Q: What does TASK give for the Si-on-C substitutional center near the interface of SiO₂ with the polar basal planes of 4H-SiC (in 4H-SiC, 3.0 Å from interface 2 on the C face (0001̄) facing SiO₂, bonded to 4 Si) (remark: one site in one model; shallow levels aren't counted)?
A: The stable charge with the Fermi level at the VBM of 4H-SiC is 1 e and the stable charge with the Fermi level at the CBM of 4H-SiC is -2 e.